First-principles data

DD-r2SCAN run on 3C-SiC (space group F-43m), Ga on Si's site, in its lowest form at each charge (remark: not checked against measurements) finished: relaxation volume (charge -1, Fermi level at the valence band top) = 4.5 Å³, relaxation volume (charge -1, Fermi level at the conduction band bottom) = 4.8 Å³, slope of the formation energy with tensile biaxial strain in the (001) plane (charge -1, Fermi level at the valence band top) = -89 meV/%, slope of the formation energy with tensile strain under uniaxial stress along [110] (charge -1, Fermi level at the valence band top) = -47 meV/%